dried amorphous SiO2, with strained, exposed Si and 1.4 free OH per nm², Si atom (in SiH3; bonded to 3 H, and to O of the surface) of reacted SiH4 (split into SiH3 (on O) and H (on Si)), coverage 0.69 per nm² | PBEsol ΔSCF on r2SCAN+rVV10 geometries (remark: not checked against measurements; one small patch, and a learned potential made the glass; the surface is metastable, as it has a lower form; other products may be lower) | Si 2p3/2 binding energy shift relative to Si bonded to 4 H in gas-phase SiH4: 0.51 eV